[r²SCAN on r²SCAN+rVV10 geometries] aminated (001) surface of monoclinic HfO2 with 3.8 bridging NH2 and 3.8 bridging OH groups per nm², surface Hf atom (bonded to 5 O and N, and to As of the adsorbate; 1.3 Å below the adsorbate-free surface's top heavy atom) beside intact adsorbed AsH3, coverage 0.95 × 10¹⁴ cm⁻² (remark: the surface is metastable, as it has a lower form): ground-state q_Bader(Hf) = 2.57 e, q_Bader(Hf) with the core hole (hole charge included) = 2.69 e